When RhPt (space group P4/mmm, tetragonal) is calculated with PBEsol, the density of states within about 0.2 eV of the Fermi level is 1.719 states/eV per atom.